{"formula": "polar orthorhombic (Pca21) ZrO2 with Ca on 6.25% of the cation sites and W on 6.25% of the cation sites", "case": "stress-free, one quasi-random Zr28Ca2W2O64 cell, uniform polarization reversal through the tetragonal structure", "xc": "PBEsol", "remark": "not checked against measurements", "energy barrier for polarization reversal [meV per formula unit]": 23.6, "energy of the polarization-reversed state with respect to the starting state, for a fixed dopant arrangement [meV per formula unit]": -8.0, "P_sp (half the switching charge along c) [μC/cm2]": 53.1}
{"formula": "wurtzite AlN with Mg on 8.33% of the cation sites and Si on 8.33% of the cation sites", "case": "(0001) film at +2% biaxial strain, one quasi-random Al40Mg4Si4N48 cell, uniform polarization reversal through the layered hexagonal structure", "xc": "PBEsol", "remark": "not checked against measurements", "energy barrier for polarization reversal [meV per formula unit]": 242.2, "energy of the polarization-reversed state with respect to the starting state, for a fixed dopant arrangement [meV per formula unit]": 2.1, "P_sp (half the switching charge along c) [μC/cm2]": 124.3}
{"formula": "polar orthorhombic (Pca21) HfO2 with La on 6.25% of the cation sites and V on 6.25% of the cation sites", "case": "stress-free, one quasi-random Hf28La2V2O64 cell, uniform polarization reversal with the polar and spacer layers swapping roles", "xc": "PBEsol", "remark": "not checked against measurements; another path to the same state is lower", "energy barrier for polarization reversal [meV per formula unit]": 45.7}
{"formula": "polar orthorhombic (space group No. 29) Hf0.5Zr0.5O2 with Si on 6.25% of cation sites and uncompensated V_O on 1.56% of the O sublattice", "case": "stress-free, single Hf15Zr15Si2O63 special quasirandom structure, collective polarization reversal through the Pbcm intermediate with oxygen crossing the cation planes", "xc": "PBEsol", "remark": "not checked against measurements", "energy barrier for polarization reversal [meV per formula unit]": 183.6, "energy of the polarization-reversed state with respect to the starting state, for a fixed dopant arrangement [meV per formula unit]": 10.2, "P_sp (half the switching charge along c) [μC/cm2]": 82.4}
{"formula": "polar Pca2₁ ZrO2 with cation-site fractions of 6.25% Mg and 12.5% Nb", "case": "zero stress, single Zr26Nb4Mg2O64 SQS, homogeneous polarization switching via the tetragonal phase", "xc": "LDA", "remark": "not checked against measurements", "energy barrier for polarization reversal [meV per formula unit]": 33.1, "energy of the polarization-reversed state with respect to the starting state, for a fixed dopant arrangement [meV per formula unit]": -6.1, "P_sp (half the switching charge along c) [μC/cm2]": 55.9}
{"formula": "wurtzite AlN co-doped with Be (25% of cation sites) and Si (25% of cation sites)", "case": "fully relaxed, one Al24Be12Si12N48 SQS, uniform switching through the layered hexagonal (P6_3/mmc) structure", "xc": "HSE06 on r²SCAN+rVV10 geometries", "remark": "not checked against measurements", "energy barrier for polarization reversal [meV per formula unit]": 360.5}
{"formula": "Gd-substituted polar orthorhombic Hf0.75Zr0.25O2 with Gd on 6.25% of cation sites and 1.56% of the O sites vacant to compensate it", "case": "zero stress, single Hf23Zr7Gd2O63 SQS, homogeneous polarization switching via the tetragonal phase", "xc": "LDA", "remark": "not checked against measurements; the tetragonal structure is distorted", "energy barrier for polarization reversal [meV per formula unit]": 50.2, "energy of the polarization-reversed state with respect to the starting state, for a fixed dopant arrangement [meV per formula unit]": 20.4, "P_sp (half the switching charge along c) [μC/cm2]": 51.4}
{"formula": "(Mg, Hf)-codoped wurtzite AlN (25% and 25% of cation sites, respectively) with consecutive basal planes filled in turn by the dopants", "case": "stress-free conditions, Al24Mg12Hf12N48 computational cell, 48 formula units reversing polarization by the lowest-barrier unconstrained path located", "xc": "r²SCAN+rVV10", "remark": "not checked against measurements; its saddle is one of uniform reversal", "energy barrier for polarization reversal [meV per formula unit]": 47.9}
{"formula": "wurtzite AlN co-doped with Zn (8.33% of cation sites) and Ti (8.33% of cation sites)", "case": "(0001) film, -2% biaxial strain, Al40Zn4Ti4N48 SQS cell, homogeneous polarization switching via the h-BN-like structure", "xc": "PBEsol", "remark": "not checked against measurements", "energy barrier for polarization reversal [meV per formula unit]": 470.7, "energy of the polarization-reversed state with respect to the starting state, for a fixed dopant arrangement [meV per formula unit]": 3.8, "P_sp (half the switching charge along c) [μC/cm2]": 140.0}
{"formula": "polar orthorhombic (Pca21) Hf0.5Zr0.5O2 with Be on 3.12% of the cation sites and compensating vacancies on 1.56% of the O sites", "case": "(001) film at 0% biaxial strain, one quasi-random Zr16Hf15BeO63 cell, uniform polarization reversal through the tetragonal structure", "xc": "HSE06 on r²SCAN+rVV10 geometries", "remark": "not checked against measurements; the tetragonal structure is distorted", "energy barrier for polarization reversal [meV per formula unit]": 41.3}
{"formula": "noncentrosymmetric orthorhombic Pca2₁ polymorph of ZrO2", "case": "+1% biaxially strained (101) film, homogeneous polarization reversal along the T-phase path", "xc": "r²SCAN+rVV10", "remark": "not checked against measurements", "energy barrier for polarization reversal [meV per formula unit]": 37.0, "P_sp (half the switching charge along c) [μC/cm2]": 51.0, "out-of-plane P_s [μC/cm2]": 36.3}
{"formula": "polar orthorhombic (Pca21) Hf0.5Zr0.5O2 with Zn on 3.12% of the cation sites and compensating vacancies on 1.56% of the O sites", "case": "(001) film at +2% biaxial strain, one quasi-random Zr16Hf15ZnO63 cell, uniform polarization reversal with the polar and spacer layers swapping roles", "xc": "PBEsol", "remark": "not checked against measurements", "energy barrier for polarization reversal [meV per formula unit]": 15.9, "energy of the polarization-reversed state with respect to the starting state, for a fixed dopant arrangement [meV per formula unit]": 10.9, "P_sp (half the switching charge along c) [μC/cm2]": 43.0}
{"formula": "Er-substituted polar orthorhombic Hf0.5Zr0.5O2 with Er on 6.25% of cation sites and 1.56% of the O sites vacant to compensate it", "case": "(111) film, -2% biaxial strain, Hf15Zr15Er2O63 SQS cell, homogeneous polarization switching via Pbcm with O crossing the cation planes", "xc": "PBEsol", "remark": "not checked against measurements", "energy barrier for polarization reversal [meV per formula unit]": 137.4, "energy of the polarization-reversed state with respect to the starting state, for a fixed dopant arrangement [meV per formula unit]": 9.2, "P_sp (half the switching charge along c) [μC/cm2]": 65.4}
{"formula": "Ca-substituted wurtzite ZnO (25% cation-site substitution)", "case": "(0001) film, -2% biaxial strain, Zn36Ca12O48 SQS cell, homogeneous polarization switching via the h-BN-like structure", "xc": "HSE06 on r²SCAN+rVV10 geometries", "remark": "not checked against measurements", "energy barrier for polarization reversal [meV per formula unit]": 278.5}
{"formula": "wurtzite Al0.67Sc0.33N with C on 4.17% of the anion sites and O on 4.17% of the anion sites", "case": "stress-free, one quasi-random Al32Sc16C2N44O2 cell, lowest unconstrained path found for polarization reversal in 48 formula units", "xc": "r²SCAN+rVV10", "remark": "not checked against measurements", "energy barrier for polarization reversal [meV per formula unit]": 66.5}
{"formula": "Sr-substituted polar orthorhombic HfO2 with Sr on 6.25% of cation sites and 3.12% of the O sites vacant to compensate it", "case": "(111) film, ε_xx = ε_yy = 0%, single SQS cell (Hf30Sr2O62), lowest unconstrained switching pathway found, 32 f.u. switched", "xc": "r2SCAN", "remark": "not checked against measurements", "energy barrier for polarization reversal [meV per formula unit]": 29.5}
{"formula": "Hf-doped wurtzite ZnO with Hf on 2.08% of cation sites and charge-compensating vacancies on 2.08% of cation sites", "case": "fully relaxed, one Zn46HfO48 SQS, uniform switching through the layered hexagonal (P6_3/mmc) structure", "xc": "r²SCAN+rVV10", "remark": "not checked against measurements", "energy barrier for polarization reversal [meV per formula unit]": 76.2, "energy of the polarization-reversed state with respect to the starting state, for a fixed dopant arrangement [meV per formula unit]": 0.0, "P_sp (half the switching charge along c) [μC/cm2]": 80.1}
{"formula": "La-substituted polar orthorhombic Hf0.5Zr0.5O2 with La on 12.5% of cation sites and 3.12% of the O sites vacant to compensate it", "case": "(001) film, +2% biaxial strain, Hf14Zr14La4O62 SQS cell, homogeneous polarization switching via Pbcm with O crossing the cation planes", "xc": "HSE06 on r²SCAN+rVV10 geometries", "remark": "not checked against measurements; the polar phase is strongly distorted; includes an atom's hop to another site", "energy barrier for polarization reversal [meV per formula unit]": 191.4}
{"formula": "Mg-substituted polar orthorhombic Hf0.25Zr0.75O2 with Mg on 6.25% of cation sites and 3.12% of the O sites vacant to compensate it", "case": "zero stress, single Zr23Hf7Mg2O62 SQS, lowest-energy unconstrained switching path found, 32 f.u. reversed", "xc": "r2SCAN", "remark": "not checked against measurements", "energy barrier for polarization reversal [meV per formula unit]": 20.3}
{"formula": "polar Pca2₁ ZrO2 with cation-site fractions of 3.12% Sr and 6.25% Nb", "case": "stress-free, single Zr29Nb2SrO64 special quasirandom structure, collective polarization reversal through the Pbcm intermediate with oxygen crossing the cation planes", "xc": "LDA", "remark": "not checked against measurements", "energy barrier for polarization reversal [meV per formula unit]": 121.8, "energy of the polarization-reversed state with respect to the starting state, for a fixed dopant arrangement [meV per formula unit]": -0.2, "P_sp (half the switching charge along c) [μC/cm2]": 65.7}
{"formula": "polar orthorhombic (Pca21) HfO2 with Ho on 12.5% of the cation sites and compensating vacancies on 3.12% of the O sites", "case": "stress-free, one quasi-random Hf28Ho4O62 cell, uniform polarization reversal with oxygen crossing the cation planes, through Pbcm", "xc": "HSE06 on r²SCAN+rVV10 geometries", "remark": "not checked against measurements", "energy barrier for polarization reversal [meV per formula unit]": 203.9}
{"formula": "wurtzite GaN co-doped with Ca (16.7% of cation sites) and Sn (16.7% of cation sites)", "case": "zero stress, single Ga32Ca8Sn8N48 SQS, lowest-energy unconstrained switching path found, 48 f.u. reversed", "xc": "LDA", "remark": "not checked against measurements", "energy barrier for polarization reversal [meV per formula unit]": 79.2}
{"formula": "polar Pca2₁ Hf0.5Zr0.5O2 with cation-site fractions of 6.25% Sr and 12.5% Ta", "case": "stress-free, single Hf13Zr13Ta4Sr2O64 special quasirandom structure, collective polarization reversal through the Pbcm intermediate with oxygen crossing the cation planes", "xc": "r²SCAN+rVV10", "remark": "not checked against measurements", "energy barrier for polarization reversal [meV per formula unit]": 142.6, "energy of the polarization-reversed state with respect to the starting state, for a fixed dopant arrangement [meV per formula unit]": -0.2, "P_sp (half the switching charge along c) [μC/cm2]": 72.8}
{"formula": "polar Pca2₁ HfO2 with cation-site fractions of 3.12% Ca and 6.25% Ta", "case": "zero stress, single Hf29Ta2CaO64 SQS, lowest-energy unconstrained switching path found, 32 f.u. reversed", "xc": "r²SCAN+rVV10", "remark": "not checked against measurements", "energy barrier for polarization reversal [meV per formula unit]": 57.3}